Relaxed structures from a DFT study of interstitial C near the interface of Al2O3 on 4H-SiC(0001)

They can include metastable forms and reference structures, such as a clean host or a free molecule. Learned potentials proposed many of the starting structures, and made any amorphous part.

A periodic cell (Al100C151H8O162Si150), relaxed in HSE06:
571
Lattice="10.6706 11.0892 0 -11.5242 11.0892 0 0.2194 0.2714 24.2736" pbc="T T T"
C -3.358 11.878 0.128
C 7.738 11.878 0.13
C -0.781 3.073 0.226
C -3.793 3.739 0.219
C -4.622 6.648 0.233
C 0.427 8.201 0.212
C -5.521 9.618 0.189
C 5.574 9.62 0.19
C -1.209 14.164 0.229
C -4.221 14.829 0.22
C -7.254 15.52 0.184
C 3.845 15.519 0.185
C -5.05 17.738 0.234
C -0.003 19.289 0.213
C 0.044 0.083 0.295
C -7.676 7.508 0.278
C 3.42 7.51 0.285
C -2.429 8.904 0.26
C -8.52 10.47 0.271
C 2.578 10.471 0.278
C -0.38 11.172 0.294
C -6.36 12.6 0.322
C 4.736 12.6 0.325
C -2.858 19.993 0.261
C 2.204 2.328 0.374
C 1.281 5.227 0.368
C -1.648 5.972 0.432
C 1.778 13.418 0.376
C 0.854 16.316 0.372
C -2.075 17.06 0.433
Si -2.501 2.513 0.797
Si -6.369 6.184 0.773
Si 4.728 6.184 0.775
Si -4.213 8.393 0.799
Si 6.882 8.394 0.801
Si -5.05 11.347 0.809
Si 6.046 11.347 0.812
Si -2.928 13.603 0.797
Si -5.928 14.353 0.85
Si 0.448 1.832 0.888
Si -3.376 5.441 0.91
Si 1.693 7.007 0.87
Si -7.188 9.203 0.905
Si 3.91 9.203 0.911
Si -10.235 9.891 0.885
Si 0.864 9.892 0.889
Si -2.107 10.674 0.86
Si 8.988 10.673 0.862
Si 0.022 12.922 0.888
Si 5.171 14.352 0.851
Si -3.804 16.531 0.91
Si 1.266 18.097 0.868
Si 2.624 4.048 1.005
Si -1.193 7.693 0.993
Si -8.045 12.153 0.985
Si 3.052 12.154 0.991
Si 2.198 15.137 1.007
Si -1.622 18.782 0.994
Si -0.402 4.733 1.054
Si -0.828 15.822 1.058
C -2.508 2.519 2.728
C -6.372 6.221 2.71
C 4.725 6.223 2.71
C -4.202 8.435 2.717
C 6.895 8.436 2.719
C -5.066 11.383 2.727
C 6.031 11.383 2.73
C -2.934 13.607 2.727
C 0.48 1.801 2.78
C 2.606 4.023 2.849
C -3.376 5.468 2.793
C 1.739 6.965 2.776
C -1.227 7.703 2.847
C -7.22 9.202 2.778
C 3.879 9.203 2.784
C -10.195 9.922 2.775
C 0.904 9.922 2.78
C -2.085 10.664 2.758
C 9.011 10.665 2.759
C -8.064 12.145 2.827
C 3.035 12.144 2.834
C 0.054 12.889 2.782
C -5.932 14.357 2.752
C 5.166 14.355 2.755
C -3.802 16.557 2.794
C 1.312 18.052 2.774
C -1.654 18.793 2.846
C -0.39 4.739 2.885
C 2.18 15.111 2.852
C -0.817 15.826 2.888
Si -1.24 1.3 3.394
Si -2.111 4.232 3.434
Si -5.09 4.993 3.389
Si 3.036 5.759 3.415
Si -2.948 7.201 3.408
Si -5.924 7.946 3.357
Si 5.175 7.947 3.361
Si -8.924 8.688 3.407
Si 2.176 8.689 3.413
Si -0.809 9.438 3.419
Si -3.792 10.159 3.376
Si 7.305 10.16 3.38
Si -6.765 10.909 3.41
Si 4.334 10.909 3.417
Si -9.78 11.644 3.417
Si 1.318 11.644 3.421
Si -1.666 12.389 3.395
Si -4.643 13.116 3.363
Si 6.455 13.114 3.367
Si -7.622 13.877 3.433
Si 3.476 13.876 3.437
Si -2.539 15.32 3.434
Si -5.517 16.084 3.389
Si 2.609 16.846 3.416
Si -3.375 18.291 3.41
Si -1.236 20.528 3.418
Si 0.9 3.509 3.46
Si 0.05 6.476 3.462
Si 0.473 14.597 3.463
Si -0.378 17.564 3.46
C -1.24 1.304 5.292
C 0.902 3.513 5.333
C -2.102 4.248 5.32
C 3.035 5.749 5.304
C 0.047 6.475 5.336
C -2.951 7.212 5.3
C -5.933 7.951 5.268
C 5.168 7.952 5.269
C 2.179 8.691 5.305
C -0.81 9.441 5.307
C -3.798 10.163 5.277
C 7.3 10.165 5.279
C -6.783 10.91 5.293
C 4.317 10.91 5.302
C -9.776 11.647 5.302
C 1.322 11.647 5.308
C -1.665 12.391 5.295
C -4.652 13.123 5.268
C 6.445 13.121 5.275
C -7.632 13.872 5.313
C 3.466 13.869 5.319
C 0.475 14.599 5.337
C -2.528 15.335 5.318
C -5.514 16.09 5.285
C 5.584 16.087 5.287
C 2.607 16.833 5.309
C -0.383 17.561 5.333
C -3.376 18.302 5.3
C 1.745 19.777 5.296
C -1.236 20.531 5.304
Si 0.468 1.786 5.931
Si 2.611 4.02 5.931
Si -0.387 4.745 5.942
Si -3.38 5.489 5.924
Si -6.355 6.232 5.919
Si 4.742 6.236 5.921
Si 1.755 6.97 5.942
Si -1.242 7.713 5.926
Si -4.231 8.443 5.911
Si 6.869 8.445 5.917
Si -7.218 9.184 5.908
Si 3.89 9.183 5.921
Si 0.899 9.922 5.93
Si -2.097 10.666 5.917
Si 9.002 10.668 5.917
Si -5.076 11.401 5.901
Si 6.024 11.397 5.914
Si -8.066 12.143 5.919
Si 3.033 12.14 5.925
Si 0.042 12.874 5.937
Si -2.956 13.613 5.924
Si 8.142 13.613 5.925
Si -5.921 14.365 5.914
Si 5.177 14.361 5.918
Si 2.184 15.103 5.937
Si -0.816 15.832 5.943
Si -3.806 16.579 5.922
Si 1.322 18.055 5.937
Si -1.668 18.803 5.926
Si 0.471 21.011 5.928
C 0.469 1.788 7.807
C 2.61 4.024 7.809
C -0.388 4.748 7.822
C -3.373 5.5 7.811
C 4.743 6.239 7.809
C 1.751 6.965 7.823
C -1.245 7.718 7.806
C -4.24 8.449 7.803
C 6.865 8.449 7.804
C -7.235 9.187 7.798
C 3.883 9.188 7.815
C 0.9 9.918 7.813
C -2.103 10.668 7.806
C 8.999 10.672 7.802
C -5.09 11.402 7.782
C 6.013 11.396 7.799
C 3.03 12.143 7.808
C -8.069 12.153 7.797
C 0.045 12.874 7.82
C -2.961 13.614 7.811
C 8.136 13.619 7.813
C -5.916 14.374 7.798
C 5.178 14.368 7.806
C 2.182 15.1 7.822
C -0.816 15.832 7.824
C -3.795 16.589 7.801
C 4.317 17.321 7.81
C 1.316 18.046 7.816
C -1.666 18.808 7.803
C 0.473 21.007 7.811
Si 2.179 2.3 8.431
Si -0.821 3.013 8.428
Si 4.323 4.511 8.432
Si -1.665 5.995 8.441
Si 0.466 8.192 8.444
Si -2.534 8.944 8.433
Si 8.571 8.945 8.436
Si -5.531 9.683 8.412
Si -8.504 10.443 8.449
Si 2.603 10.424 8.449
Si -0.386 11.143 8.433
Si -3.399 11.89 8.435
Si 7.707 11.89 8.439
Si -6.359 12.649 8.415
Si 4.743 12.639 8.422
Si 1.757 13.374 8.445
Si -1.252 14.099 8.435
Si -4.214 14.88 8.45
Si 3.893 15.593 8.437
Si -2.091 17.088 8.44
Si 3.019 18.543 8.424
Si 0.04 19.283 8.449
Si -0.809 22.236 8.431
Si 1.323 5.24 8.454
Si -4.648 6.724 8.454
Si 6.454 6.723 8.451
Si 3.458 7.464 8.45
Si 5.59 9.674 8.458
Si 6.878 14.876 8.454
Si 0.893 16.321 8.455
C 2.176 2.324 10.313
C -0.837 3.001 10.304
C -1.65 6.011 10.313
C 3.447 7.462 10.345
C 0.466 8.185 10.332
C -2.547 8.95 10.329
C 8.568 8.953 10.312
C -5.576 9.685 10.296
C -0.388 11.129 10.317
C -3.432 11.877 10.335
C 7.685 11.886 10.336
C -6.358 12.672 10.282
C 4.742 12.653 10.293
C -1.268 14.083 10.314
C -7.196 15.597 10.321
C 3.895 15.587 10.335
C -2.07 17.106 10.31
C -5.063 17.811 10.334
C 3.002 18.53 10.303
C 0.053 19.274 10.345
C -0.804 22.225 10.312
C 1.317 5.233 10.356
C -4.642 6.725 10.368
C 5.58 9.671 10.366
C 2.598 10.437 10.353
C -8.509 10.475 10.36
C 1.762 13.378 10.355
C -4.195 14.906 10.36
C 6.887 14.902 10.369
C 0.891 16.299 10.359
Si 0.475 1.786 10.884
Si 2.62 4.034 10.937
Si -0.411 4.732 10.938
Si 4.758 6.236 10.935
Si -1.246 7.726 10.95
Si -4.286 8.491 10.91
Si -7.285 9.169 10.878
Si 0.893 9.898 10.945
Si -2.117 10.675 10.908
Si 8.997 10.671 10.902
Si -5.17 11.397 10.945
Si 0.035 12.864 10.896
Si -2.984 13.601 10.904
Si 8.127 13.607 10.894
Si -5.893 14.38 10.905
Si 5.191 14.364 10.921
Si 2.19 15.1 10.946
Si -0.847 15.824 10.934
Si 4.306 17.324 10.926
Si -3.309 5.545 11.038
Si 1.741 6.945 10.96
Si 6.872 8.436 10.995
Si 3.87 9.181 10.952
Si 5.972 11.399 10.976
Si -8.054 12.239 10.988
Si 3.055 12.165 10.953
Si -3.741 16.651 11.029
Si 1.309 18.014 10.958
Si -1.67 18.828 10.952
Si 0.473 20.999 10.962
H 0.51 1.739 12.357
H 4.735 6.217 12.424
H 0.055 12.812 12.371
H 4.275 17.325 12.419
O -0.53 4.643 12.518
O -7.422 9.107 12.525
O -2.058 10.718 12.547
O 9.087 10.735 12.535
O -0.945 15.761 12.517
O 2.794 4.105 12.603
O 1.815 6.922 12.617
O -1.324 7.88 12.607
O 6.919 8.307 12.593
O 3.75 9.278 12.604
O 0.871 9.703 12.589
O -5.407 11.327 12.569
O 5.756 11.466 12.61
O 3.204 12.256 12.628
O -7.972 12.523 12.586
O -3.087 13.518 12.568
O 8.017 13.552 12.557
O -5.845 14.329 12.569
O 5.191 14.282 12.594
O 2.361 15.102 12.627
O 1.405 17.952 12.618
O -1.767 18.995 12.606
O 0.466 20.793 12.611
O -3.08 5.675 12.668
O -3.527 16.827 12.654
C -4.293 8.334 12.829
Al -6.41 10.22 13.54
Al 4.25 10.849 13.486
Al -7.438 14.017 13.499
Al 3.607 13.978 13.548
Al -3.409 18.524 13.55
O -5.096 8.854 13.633
Al -1.718 4.024 13.66
Al -2.804 7.273 13.652
Al 2.037 8.498 13.658
Al -0.904 9.445 13.679
Al -1.968 12.152 13.738
Al 6.49 13.414 13.733
Al -2.125 15.212 13.683
Al 1.643 19.534 13.66
Al -1.341 20.511 13.677
Al 9.162 12.087 13.773
Al -4.612 13.533 13.807
Al 2.565 5.404 13.931
Al 2.13 16.465 13.946
O -0.738 2.564 14.133
O -1.188 13.713 14.143
O -0.633 11.128 14.401
O 10.479 11.074 14.436
O -3.342 3.726 14.598
O -2.3 8.832 14.647
O -8.236 9.955 14.615
O 2.736 10.142 14.598
O -3.562 12.133 14.612
O 7.543 12.089 14.594
O 4.707 12.998 14.623
O -3.733 14.902 14.597
O -2.797 19.981 14.617
O 3.948 4.41 14.705
O 2.881 7.077 14.709
O -6.274 13.199 14.666
O 3.518 15.443 14.735
O 2.462 18.107 14.727
O 0.513 8.823 14.773
O 0.111 19.902 14.784
Al -9.982 10.909 14.859
Al 1.078 11.006 14.883
O 1.591 12.723 14.901
O 1.287 4.484 14.955
O -1.312 5.172 15.04
O -9.507 12.626 14.959
O 0.848 15.604 14.973
Al 0.742 2.716 15.067
O 5.159 10.453 15.142
Al 0.284 13.856 15.076
O -1.728 16.343 15.058
O -3.889 17.919 15.24
O -3.39 6.761 15.309
O -5.934 10.6 15.304
Al -3.546 16.252 15.741
Al -3.113 5.069 15.753
Al 6.691 11.168 15.78
Al -4.343 11.257 15.875
Al 0.165 5.431 15.97
Al -0.263 16.563 15.992
Al 3.824 9.601 16.064
Al -2.918 8.367 16.246
Al -7.272 9.619 16.169
Al -6.748 12.416 16.169
Al 4.315 12.442 16.242
Al -3.356 19.468 16.222
Al -7.064 15.443 16.385
Al 4.028 15.457 16.422
Al 2.842 7.141 16.468
Al 2.426 18.235 16.483
O -0.143 2.365 16.645
O 0.967 6.87 16.573
Al 0.384 8.601 16.598
O -10.51 10.61 16.641
O 0.576 10.659 16.636
O 0.558 17.976 16.61
Al -0.036 19.702 16.623
O -0.568 13.469 16.654
O -6.546 7.999 16.83
O 4.53 7.997 16.822
O 2.307 8.862 16.845
O 5.818 15.437 16.765
O -5.278 15.479 16.767
O -8.769 8.851 16.925
O -3.674 10.025 16.921
O 7.383 10.006 16.897
O -5.112 12.494 16.943
O 5.976 12.454 16.889
O 3.474 11.102 17.03
O -7.654 11.14 17.069
O -7.459 13.827 17.093
O 3.633 13.841 17.139
O 3.263 5.513 17.245
O -1.371 8.441 17.178
O -1.805 19.531 17.165
O -2.175 5.042 17.335
O -2.61 16.164 17.326
O 2.841 16.608 17.27
Al 0.233 0.902 17.535
O 0.376 4.678 17.634
Al -0.187 12.023 17.581
O -0.059 15.785 17.647
O -3.791 7.449 17.734
Al 6.428 14.006 17.708
Al -4.675 14.058 17.716
O -4.224 18.534 17.717
Al -1.039 3.548 17.768
Al -1.474 14.657 17.77
Al -9.193 10.428 17.902
Al 1.923 10.422 17.86
O -2.99 13.732 18.114
O 8.111 13.697 18.087
Al -5.454 7.775 18.219
Al 5.634 7.774 18.197
Al 1.913 5.133 18.411
Al -2.44 6.462 18.364
O -9.706 12.172 18.392
O 1.426 12.169 18.388
Al 1.473 16.241 18.428
Al -2.872 17.572 18.368
O 9.66 11.215 18.544
Al -8.233 13.154 18.521
O 0.594 9.049 18.638
O -1.436 11.227 18.561
Al 2.858 13.181 18.582
Al -3.947 10.304 18.708
Al 7.138 10.304 18.684
O 0.159 20.144 18.659
O -5.541 9.485 18.886
O 5.558 9.473 18.887
Al -1.183 9.044 18.995
Al -1.618 20.151 18.994
O 2.402 3.518 19.184
O -0.882 13.704 19.25
O 1.962 14.627 19.212
O -0.474 2.624 19.264
O 2.714 9.972 19.345
O -1.265 7.219 19.432
O -8.4 10.003 19.393
Al 8.731 12.541 19.404
Al -2.37 12.551 19.414
O 5.742 14.538 19.368
O -5.361 14.556 19.377
O -1.699 18.325 19.437
O -5.728 6.45 19.522
O 5.366 6.46 19.518
O 6.949 11.893 19.549
O -6.917 12.273 19.491
O 4.18 12.265 19.488
O -2.89 9.284 19.633
O 8.201 9.301 19.626
O -4.134 11.889 19.567
O 1.716 6.409 19.675
Al -6.779 10.469 19.684
Al 4.319 10.455 19.675
O 1.28 17.508 19.693
O -2.96 5.504 19.771
Al 1.794 8.405 19.844
O -3.387 16.603 19.77
Al 1.367 19.493 19.853
Al -4.614 5.107 19.952
Al -5.044 16.211 19.953
Al 1.033 2.814 20.101
Al 0.594 13.918 20.129
Al -5.618 13.147 20.468
Al 5.492 13.132 20.466
O -7.7 8.118 20.609
O 3.38 8.112 20.628
Al -1.658 6.277 20.934
Al -2.095 17.375 20.935
O -0.881 9.687 20.978
O -1.308 20.778 20.982
Al -6.66 6.88 21.07
Al 4.436 6.88 21.064
O -10.006 12.443 21.057
O 1.096 12.448 21.057
O 0.708 4.157 21.195
O -1.903 12.243 21.215
O 9.185 12.23 21.208
O 0.26 15.26 21.205
Al 1.517 5.796 21.421
Al -2.573 9.178 21.429
Al 8.519 9.185 21.425
O -6.575 10.316 21.447
O 4.512 10.315 21.441
Al 1.081 16.893 21.438
O 1.376 9.085 21.527
Al -0.368 11.345 21.506
Al 10.726 11.349 21.507
O 0.953 20.142 21.538
O 3.432 5.463 21.611
O -7.102 13.64 21.624
O 3.995 13.637 21.617
O 3.002 16.554 21.615
O -0.06 6.835 21.733
O -2.803 7.386 21.728
O -0.503 17.918 21.744
O -3.24 18.485 21.724
O -4.641 5.139 21.788
O -4.321 13.426 21.798
O 6.78 13.422 21.797
O -5.073 16.237 21.789
O -5.357 7.866 21.86
O 5.731 7.869 21.863
O -1.836 4.682 22.018
Al -8.061 9.324 22.042
Al 3.031 9.323 22.05
O -3.826 10.349 21.981
O 7.263 10.351 21.979
O -2.277 15.777 22.021
Al -8.54 12.528 22.135
Al 2.56 12.525 22.143
Al -3.269 12.027 22.384
Al 7.829 12.023 22.388
Al -3.43 3.95 22.526
Al -0.002 8.52 22.53
Al -5.342 9.584 22.5
Al 5.747 9.586 22.5
Al -3.867 15.043 22.527
Al -0.438 19.607 22.534
Al -4.204 6.776 22.579
Al -7.584 15.149 22.63
Al 3.516 15.147 22.63
Al -4.636 17.871 22.581
Al -0.24 4.197 22.734
Al -0.684 15.302 22.744
O -8.339 10.957 23.044
O -7.552 8.055 23.14
O -1.737 9.141 23.139
O 2.765 10.958 23.052
O -2.17 20.232 23.139
O 2.608 2.81 23.194
O 1.232 5.254 23.228
O 3.539 8.06 23.15
O -11.143 11.441 23.157
O -0.035 11.437 23.156
O 2.185 13.9 23.196
O 0.803 16.345 23.234
H -6.164 12.868 23.503
H 4.929 12.865 23.506
H -1.377 6.287 23.618
H -1.804 17.378 23.619
